orthorhombic AgMo [Pmma]
functional: PBE
remark: without LO-TO splitting
highest-frequency Γ mode without LO–TO splitting: 195 cm^-1